Computed values

crystal & space group & system & functional & remark & Eb of interstitial S to the vacancy (no ZPE, Eb > 0 for attraction) [eV] & ZPE-corrected binding energy of interstitial sulfur to the vacancy (positive for attraction) [eV] \\
\hline
tungsten mononitride & Pm3̄m & S bound to the N vacancy, S coordinated by 4 W and 8 N & r2SCAN & not checked against measurements; the lowest interstitial has a host atom off its site, which may take a high barrier to reach; in the undisturbed crystal it would dissolve less, bind to vacancies more strongly and perhaps move faster & 3.32 & 3.32 \\
WSi2 & I4/mmm & S trapped at a vacancy of Si, S next to 5 W and 9 Si & r2SCAN & not checked against measurements & 7.02 & 7.05 \\
trimolybdenum silicide & Pm3̄n & S bound to the Mo vacancy, S coordinated by 6 Mo and 3 Si & r2SCAN & not checked against measurements & 5.74 & 5.77 \\